Simulation summary

Q: What does r²SCAN give for near-interfacial V_O defect with one H atom added, a-HfO$_{2}$ on a-In$_{2}$O$_{3}$ (d$_{int}$ = 2.0 Å (in a-HfO$_{2}$, from interface #1)) (remark: one site in one model; includes a wider rearrangement of the stack; a lower structure may be missing; the passivant doesn't stay bonded at the defect; not checked against measurements)?
A: The binding energy versus interstitial H 5.4 Å into amorphous HfO$_{2}$, positive if bound, p-type limit with E$_{F}$ at the a-In$_{2}$O$_{3}$ VBM is 0.42 eV and the hydrogen binding energy with respect to interstitial H 5.4 Å into amorphous HfO$_{2}$ (positive = bound), Fermi level at the conduction-band minimum of amorphous In$_{2}$O$_{3}$ is 0.42 eV.